Simulation summary

Pd3P in Pnma, (110) surface, sites: 1; RPA, on RPBE's structures; O adsorption energy (RPA): 0.37 eV
RhCu4 in R-3m, (0001) face, sites: 1; RPA, on RPBE's structures; O adsorption energy (RPA): 0.33 eV; E_ads^RPA(OH): -0.28 eV; adsorption energy difference (O minus OH) in the random phase approximation: 0.60 eV
L10 FePt in P4/mmm, (101) surface, sites: 1; RPA, on RPBE's structures; O adsorption energy (RPA): 0.26 eV
Ti3VC4 in Cmmm, (201) surface, sites: 1; RPA, on RPBE's structures; O adsorption energy (RPA): 0.17 eV